DFT (r2SCAN) predicts that CsAgCoF5 (C2/c) has a max. atomic moment of 3.00 μ_B, a μ0M of 0.00 T and a ferromagnetic stabilization energy relative to the lowest competing magnetic order of -46 meV per magnetic atom.